Calculated properties

Calculations on a zinc–oxygen divacancy in ZnGaInO4 (P2/m, monoclinic) (Ga and Zn ordered in rows, charge +1, spin 1/2, on the O site with 2 Ga and 2 Zn at a mean 1.99 Å, about C1 symmetry, nucleus: Ga with 4 O at 1.84 to 1.96 Å, 3.84 Å from the atom with the most spin) with DFT-HSE06 (remark: the sign means little, as η is near 1) yield an e²qQ/h for ⁶⁹Ga of 20.6 MHz and a quadrupolar asymmetry parameter ηQ of 1.